According to rev-vdW-DF2, the lead tin oxide PbSnO₂ (space group P4mm) has a volume of 19.0 Å³ per atom.

According to r2SCAN meta-GGA, Cd₂HgSeTe₂ (space group P3m1) has a hole mass (harmonic mean over directions) of 0.101 m_e.

According to DFT-LDA, GaB₂N₃ (space group Imm2) has a computed widest gap near the Fermi level of 2.873 eV and a computed gap between filled and empty levels of 2.873 eV.

At the PBE+D3(BJ) level, a Pb-for-Sb substitution (PbSb) in antimony sulfobromide (space group Pnma) (doped with 12.5% lead) shows a lattice constant a of 8.264 Å, a lattice constant b of 3.935 Å, a lattice constant c of 9.679 Å, a mean distance from the doped site to its 5 nearest neighbours of 2.941 Å and a change in volume per atom of 0.663 %.

According to r2SCAN meta-GGA, a neutral vacant Ge site (VGe) (site 1 of 3) in ordered Sn₀.₁Si₀.₄Ge₀.₅ (space group I-4m2) (30-site supercell) has a mean outward shift of the defect site's first shell of neighbours of -0.638 Å and a largest shift of a host atom of 2.417 Å.

According to DFT (PBEsol), a neutral vacant N site (VN) (site 2 of 4) in scandium indium nitride Sc₆InN₇ (space group C2/m) (28-site supercell) has a mean outward shift of the defect site's first shell of neighbours of 0.044 Å and a largest shift of a host atom of 0.108 Å.

According to DFT (PBEsol), a Cl-for-Se substitution (ClSe) in manganese selenide (space group C2/m) (biaxial ε∥ = +2% on (11-20), doping level 1/18) (remark: doubtful) has a net spin moment of the cell of 0.001 μB and a largest spin moment on one atom of 4.066 μB.

According to r²SCAN+D3(BJ), a sheet of ordered Hf₀.₅Zr₀.₂₅Ti₀.₂₅S₂ (space group P2/m) (1L) has a mean electron mass of 0.59 electron masses.